Computed values

With LAK on r²SCAN geometries, we obtain for a Zn atom (bonded to 5 O at 1.99 to 2.16 Å) in amorphous In-Zn mixed oxide with a molar In-to-Zn ratio of 1:5 (defect-free, melt-quenched sample 5) (remark: such values missed their lab check; a learned potential made the glass; the sign means little, as η is near 1) a ⁶⁷Zn C_Q of 11.6 MHz.
With HSE06 on r²SCAN geometries, we obtain for a Zn atom (bonded to 4 O; 2.44 Å from the defect) at an O vacancy holding one H (charge -1; as H on metal; the missing O was bonded to 1 Ga and 3 Zn; nearest metals Zn at 1.3 Å, Ga at 1.7 Å, Zn at 2.0 Å, Zn at 2.1 Å and Zn at 3.2 Å) in amorphous Ga-Zn mixed oxide with a molar Ga-to-Zn ratio of 1:2 (remark: such values missed their lab check; a learned potential made the glass; it may ionize in a larger cell; metals trap two of the electrons, and in HSE06 such forms are almost never as stable as charge +1; the sign means little, as η is near 1) a ⁶⁷Zn C_Q of -30.3 MHz.
With HSE06 on r²SCAN geometries, we obtain for a Zn atom (bonded to 4 O; 3.76 Å from the defect) at interstitial H (charge -1; as H on metal; nearest metals Zn at 1.6 Å, Zn at 2.0 Å, Zn at 3.2 Å, Ga at 3.2 Å and Zn at 3.5 Å) in amorphous Ga-Zn mixed oxide with a molar Ga-to-Zn ratio of 1:1 (remark: such values missed their lab check; a learned potential made the glass; usually not the lowest form at this charge) a ⁶⁷Zn C_Q of 21.0 MHz.
Calculations on a Zn atom (with a share of the trapped electrons; neighbours O at 1.92, 1.98 and 2.10 Å; nearest metal Zn at 2.39 Å; 1.83 Å from the defect) at an O vacancy (charge 0; the missing O was bonded to 1 In and 3 Zn; nearest metals Zn at 1.7 Å, Zn at 1.8 Å, In at 2.2 Å, Zn at 2.7 Å and In at 3.0 Å) in amorphous In-Zn mixed oxide with a molar In-to-Zn ratio of 1:2 with r2SCAN meta-GGA (remark: such values missed their lab check; a learned potential made the glass; it may ionize in a larger cell; includes a lasting rearrangement of the glass) yield a ⁶⁷Zn C_Q of 21.2 MHz and a η (EFG) of 0.61.